OH-terminated amorphous SiO2 (4.1 OH nm⁻²), reaction O-H* + TaCl5 → O-TaCl4* + HCl, in-plane cell area 1.45 nm², pressure of the gas 10 Pa by transition-state theory on HSE06-D3(BJ)//r2SCAN+rVV10 (remark: r2SCAN+rVV10 missed its lab check on sticking probabilities; a lower path may exist; one patch of a glass that a learned potential made; the saddle may be that of another motion; the slab has a lower form) → log₁₀ of the net reaction rate per surface site (s⁻¹) at 150 °C, side reactions ignored 4.1, log₁₀ of the net reaction rate per surface site (s⁻¹) at 250 °C, side reactions ignored 4.1, log₁₀ of the net reaction rate per surface site (s⁻¹) at 350 °C, side reactions ignored 4.0, log₁₀ of the net reaction rate per surface site (s⁻¹) at 450 °C, side reactions ignored 3.8